Q: What does r2SCAN+rVV10 give for a Si atom (bonded to 3 O and C) of intact adsorbed (3-aminopropyl)triethoxysilane on (2×2)-O/Ru(0001) (0.25 ML, hcp hollow) (coverage 0.57 per nm²)?
A: The shortest Si–O bond is 1.63 angstrom, the longest Si–O bond length is 1.67 angstrom, the silicon–carbon bond length is 1.87 angstrom and the height along the surface normal, measured from the adsorbate-free slab's topmost heavy atom is 2.2 angstrom.